Within PBEsol, Cr3CN2 [Immm] is found to have a volume of 8.3 Å³ per atom.